Computed values

formula	space group	functional	theoretical density [g/cc]	signed distance to the hull of all other phases (positive above) [meV atom⁻¹]	Fermi-level density of states [per eV per atom]
triclinic Cr22KS36	P-1, no. 2	r²SCAN+U	3.25	57	0.41
rhombohedral Zn3Ni9MgTb2B3	R-3m, no. 166	r²SCAN	8.16	-48	0.33